DFT results

According to HSE06@PBE, Al<sub>3</sub>Ga<sub>5</sub>Te<sub>2</sub>Se<sub>3</sub>S<sub>3</sub> in P3m1 has a computed VBM–CBM gap of 1.26 eV.

According to MACE-MPA-0 (machine-learned potential), SnSi<sub>7</sub> in P-43m has a shear modulus (VRH average) of 39.58 GPa, a VRH-averaged elastic modulus E of 102.2 GPa, a mixing energy relative to Si and Sn in the Fd-3m structure of 78.42 meV per atom, a Poisson's ratio (Voigt–Reuss–Hill average) of 0.290, a Vickers hardness (empirical model) of 5.977 GPa and a polycrystalline longitudinal sound velocity of 6.746 km s⁻¹.